Simulation summary

Within HSE06 hybrid DFT, LiMoOsAl (F-43m) is found to have a density of states within about 0.2 eV of the Fermi level of 0.055 states/eV per atom.